rock-salt MgSe (Fm-3m), Nb substituting for Mg, 1 in 16 by GGA-PBEsol → total magnetic moment per cell 2.998 μB, max. atomic spin moment m_s 1.862 μB
Sr2Ag2SeTeF2 (P4mm), Y substituting for Sr (site 1 of 2), 1 in 8 by GGA-PBEsol → calculated maximum gap around the Fermi energy 0.960 eV, calculated gap between the highest occupied and lowest unoccupied levels 0.000 eV
Au2LaNi (No. 63), (001) surface plane, 15.0 Å film by vdW-DF-C09 (remark: doubtful: it includes the strain energy of another functional's geometry) → specific surface energy 1.8 J/m²
La2Mg6Si3 (No. 157), V_Mg (q = 0) (7-fold site), 66-atom cell by HSE (remark: doubtful) → density of electronic states g(E) within roughly 0.4 eV on either side of the Fermi level 0.239 states/eV per atom
Cr3Mn3O8 (No. 12), V_Cr (q = 0) (site 2 of 2), 28-atom cell by r2SCAN+rVV10 (remark: not the ground state) → total magnetic moment per cell 40 μB, max. atomic spin moment m_s 4.068 μB
AlMoN2 (No. 156) by GGA-PBEsol → elastic constant C13 168.7 GPa, elastic constant C33 519.7 GPa, elastic constant C44 60.00 GPa, Hill-averaged Poisson ratio 0.345, polycrystalline P-wave velocity 7.627 km s⁻¹, polycrystalline shear wave velocity 3.713 km s⁻¹
Cu4Pd (No. 12), (010) surface plane, 5.5 Å film by r2SCAN+rVV10 → specific surface energy 2.0 J/m²
6H-BaO3Ru by GGA-PBEsol → E_form -1.9 eV/atom
AuCuMg4 (No. 97), V_Au (q = 0), 48-atom cell by DFT-LDA → density of electronic states g(E) within roughly 0.4 eV on either side of the Fermi level 0.376 states/eV per atom
CaCs2F4 (No. 139) by HSE → calculated minimum direct band gap 8.232 eV
Ni3O6Tl (No. 12) by GGA-PBEsol (remark: without LO-TO splitting) → highest phonon wavenumber at q = 0 (without LO–TO splitting) 611 cm^-1
HfO8Ti2W (No. 5), Hf_Ti (q = 0), 36-atom cell by HSE → total magnetic moment per cell 6 μB
Al4NP2As (Cm), neutral N-on-As antisite, 32-atom cell, from the pure elements by r²SCAN (remark: doubtful: it includes the strain energy of another functional's geometry) → formation energy -0.1 eV
Al3In2P5 (No. 119), V_P (q = 0) (next to 2 Al and 2 In), 30-atom cell by TPSS → calculated maximum gap around the Fermi energy 0.911 eV, calculated gap between the highest occupied and lowest unoccupied levels 0.000 eV
L21 Cu2DyIn, Hf_Dy, 1 in 8 by GGA-PBEsol → density of electronic states g(E) within roughly 0.4 eV on either side of the Fermi level 1.414 states/eV per atom, spin polarization near the Fermi level -74.19 %, total magnetic moment per cell 33.81 μB, max. atomic spin moment m_s 4.779 μB
Y2Pd3AgAl4 (P-4m2), neutral Al vacancy (site 2 of 3), 30-atom cell by MN15-L → density of electronic states g(E) within roughly 0.4 eV on either side of the Fermi level 0.589 states/eV per atom